Simulation summary

compound	space group	case	theory	result
Sr$_{6}$CaHf(BO$_{4}$)(BO$_{3}$)$_{5}$	P1	without spin polarization	r²SCAN	ρ$_{calc}$ 4.40 g cm⁻³; cohesive energy of the solid 6.35 eV per atom
TlBa$_{7}$(O$_{2}$)$_{8}$	Fmm2	-	PBE0	ρ$_{calc}$ 5.82 g cm⁻³; decomposition energy (negative if stable) 79 meV per atom
HfZn	Pm-3m	-	r²SCAN	ρ$_{calc}$ 11.52 g cm⁻³; decomposition energy (negative if stable) 6 meV per atom; cohesive energy of the solid 4.19 eV per atom; electronic density of states at the Fermi level N(E$_{F}$) 0.23 per eV per atom
LiIn5S8	P-42m	-	r²SCAN+rVV10	ρ$_{calc}$ 4.01 g cm⁻³; decomposition energy (negative if stable) 64 meV per atom; cohesive energy of the solid 3.63 eV per atom
Li$_{4}$Ge$_{2}$Si$_{3}$O$_{12}$	R$\bar{3}$c	-	r²SCAN	ρ$_{calc}$ 3.46 g cm⁻³; decomposition energy (negative if stable) 80 meV per atom; cohesive energy of the solid 5.40 eV per atom
TbHf$_{4}$N$_{6}$	Cmcm	-	r²SCAN	ρ$_{calc}$ 11.62 g cm⁻³; decomposition energy (negative if stable) -60 meV per atom; electronic density of states at the Fermi level N(E$_{F}$) 0.09 per eV per atom
Sr$_{7}$Cu$_{16}$NbO$_{24}$	P1	-	r²SCAN+U	ρ$_{calc}$ 5.50 g cm⁻³; decomposition energy (negative if stable) 115 meV per atom
SrPbLa8Si6O26	P3	-	r²SCAN	ρ$_{calc}$ 5.56 g cm⁻³; decomposition energy (negative if stable) -2 meV per atom; cohesive energy of the solid 6.74 eV per atom
Y$_{4}$In$_{2}$O	I4/mmm	-	r²SCAN+rVV10	ρ$_{calc}$ 5.72 g cm⁻³; decomposition energy (negative if stable) 46 meV per atom; cohesive energy of the solid 4.96 eV per atom; electronic density of states at the Fermi level N(E$_{F}$) 0.18 per eV per atom
orthorhombic BaNi$_{2}$P$_{4}$	-	-	r²SCAN	ρ$_{calc}$ 5.12 g cm⁻³; decomposition energy (negative if stable) -14 meV per atom; cohesive energy of the solid 4.31 eV per atom; electronic density of states at the Fermi level N(E$_{F}$) 0.27 per eV per atom
ScMn6Sn6	P6/mmm	-	r²SCAN	ρ$_{calc}$ 7.39 g cm⁻³; decomposition energy (negative if stable) 4 meV per atom; cohesive energy of the solid 3.44 eV per atom; electronic density of states at the Fermi level N(E$_{F}$) 0.55 per eV per atom
Ge2As2Se5	P-3m1	-	optB86b-vdW	ρ$_{calc}$ 5.60 g cm⁻³; decomposition energy (negative if stable) 8 meV per atom